Computed values

Within PBEsol, RhNi4 [#139] (+1% biaxial strain in the (001) plane) is found to have a net magnetic moment μ of 0.65 μB/atom.
Within HSE06, MgTaCo2 [#225] (on the lattice of MgTaRu2) is found to have a net magnetic moment μ of 0.59 μB/atom.
Within HSE06, Ti2FeN [P63/mmc] is found to have a net magnetic moment μ of 0.28 μB/atom.
Co2PtCu4 [Imm2] (on the lattice of Co2PtNi4) was studied in PBEsol, where its net magnetic moment μ equals 0.48 μB/atom.
CrTi2NbN4 [R3m] was studied in PBEsol, where its net magnetic moment μ equals 0.23 μB/atom.
Within PBEsol, RbTmSe2 [R-3m] is found to have a net magnetic moment μ of 0.47 μB/atom.
Within PBEsol, UPdSb [#194] is found to have a net magnetic moment μ of 0.84 μB/atom.
TaCo6Cu [#123] (+2% uniaxial strain along [001]) was studied in r2SCAN, where its net magnetic moment μ equals 0.95 μB/atom.
Within PBEsol, Fe5Sn [P-3m1] (-4.5% biaxial strain in the (0001) plane) is found to have a net magnetic moment μ of 1.78 μB/atom.
Within PBEsol, Sc3CoIn2 [P4/mmm] (at 5 GPa) is found to have a net magnetic moment μ of 0.00 μB/atom.
Within PBEsol, Co5Ni3Pt2 [Amm2] (+4.5% shear strain between [010] and [001]) is found to have a net magnetic moment μ of 1.13 μB/atom.
HfVS3Te [#156] was studied in LDA, where its net magnetic moment μ equals 0.18 μB/atom.
Within PBEsol, MnCo2Pd5 [#65] is found to have a net magnetic moment μ of 1.14 μB/atom.
Within LDA, TaMnPd2 [#139] (remark: not the ground state) is found to have a net magnetic moment μ of 0.60 μB/atom.
Within PBEsol+SOC, EuSrTi2O6 [#121] (-1.5% biaxial strain in the (001) plane) is found to have a net magnetic moment μ of 0.67 μB/atom.
Co4Pd4PtRu4 [#87] (on the lattice of Co4Pd4PtNi4) was studied in PBEsol (remark: doubtful), where its net magnetic moment μ equals 0.44 μB/atom.
Mo2Ag2NiAl3 [#99] was studied in HISS, where its net magnetic moment μ equals 0.38 μB/atom.
ScNi2Cd [Fm-3m] (on the lattice of ScPd2Cd) was studied in TM, where its net magnetic moment μ equals 0.00 μB/atom.
Within PBEsol, dipotassium ferrate [#63] is found to have a net magnetic moment μ of 0.29 μB/atom.
Ti2Cu3 [#139] (+0.5% biaxial strain in the (001) plane) was studied in r2SCAN, where its net magnetic moment μ equals 0.27 μB/atom.
As measured, FeNi2Ga (orthorhombic martensite) has a saturation moment per atom of 0.792 μB (5 K). Within MS-PBEl, FeNi2Ga [#123] is found to have a net magnetic moment μ of 0.86 μB/atom.
Within r2SCAN+rVV10, HfTa2TiO8 [#10] is found to have a net magnetic moment μ of 0.16 μB/atom.
Within PBEsol, Y4Co3Zn [#25] (-1% biaxial strain in the (010) plane) is found to have a net magnetic moment μ of 0.15 μB/atom.
Within PBE, Hf3CrMn2Si6 [#71] is found to have a net magnetic moment μ of 0.00 μB/atom.
Pt5PdCo6 [#71] was studied in PBEsol, where its net magnetic moment μ equals 1.11 μB/atom.
oxygen [#136] (at 4 GPa) was studied in LDA, where its net magnetic moment μ equals 0.95 μB/atom.
FeCu2 [Fmmm] (+0.75% biaxial strain in the (001) plane) was studied in r2SCAN (remark: not the ground state), where its net magnetic moment μ equals 0.00 μB/atom.
Within PBEsol, Co8NiAg [#156] is found to have a net magnetic moment μ of 1.36 μB/atom.
NbRuCo4 [#216] was studied in LDA, where its net magnetic moment μ equals 0.57 μB/atom.
CsTmS2 [#166] (+2% biaxial strain in the (0001) plane, other dimensions held) was studied in PBEsol, where its net magnetic moment μ equals 0.50 μB/atom.
wolframite-type nickel(II) molybdate (-3% biaxial strain in the (001) plane) was studied in PBEsol, where its net magnetic moment μ equals 0.33 μB/atom.
Within r2SCAN, TiMnAg6 [P4/mmm] is found to have a net magnetic moment μ of 0.84 μB/atom.